DFT results

At the DFT (PBE) level, Zr3Si3N8 (P-6) shows a formation energy of -1.24 eV/atom. At the AM05 level, Li6LaYSb4 (P2/m) (remark: doubtful: it includes the strain energy of another functional's geometry) shows a formation energy of -0.85 eV/atom. At the DFT (PBEsol) level, TaReMo2P4 (Pmm2) (remark: doubtful: it includes the strain energy of another functional's geometry) shows a formation energy of -0.67 eV/atom. According to DFT (r2SCAN), rhombohedral TiWCN (R3m) (remark: doubtful: it includes the strain energy of another functional's geometry) has a formation energy of -0.80 eV/atom. According to rev-vdW-DF2, rhombohedral Ga4P3 (R-3m) has a formation energy of -0.08 eV/atom. According to DFT (LDA), tetragonal SrNbO2Se (P4/mmm) has a formation energy of -2.38 eV/atom. At the MACE-MPA-0 (machine-learned potential) level, a 2D sheet of ReSeS shows a formation energy of -0.31 eV/atom. According to revPBE, Mg3Ti2O7 (Cmc21) (remark: doubtful: it includes the strain energy of another functional's geometry) has a formation energy of -2.66 eV/atom.